Crystal & Space group & Case & Method & Computed energy gap [eV] & lab value \\
\hline
SiO$_2$ & #180 & - & PBE0 & 8.0 & SiO2 (amorphous, fused silica): band gap 9.0 eV (298 K) \\
ordered Ba$_{0.5}$Sr$_{0.5}$Zr$_{0.5}$Ti$_{0.5}$O$_3$ & #25 & (001) in-plane biaxial strain of +1.5% & DFT (r2SCAN) & 2.7 & - \\